First-principles data

freestanding Ga₂O₃ membrane with (010) faces and 9 cation layers, taken from the β polymorph (C2/m), indexed on a 12.2 × 3.0 × 5.8 Å cell, bare by r2SCAN+rVV10 (remark: this method missed its lab check) -> percentage change from bulk in the separation of cation layers 1 and 2 (labelled from the surface inwards, mean of upper and lower faces) 14.2 %, percentage change from bulk in the separation of cation layers 2 and 3 (labelled from the surface inwards, mean of upper and lower faces) -2.9 %, percentage change from bulk in the separation of cation layers 3 and 4 (labelled from the surface inwards, mean of upper and lower faces) 1.6 %, percentage change from bulk in the separation of cation layers 4 and 5 (labelled from the surface inwards, mean of upper and lower faces) -0.5 %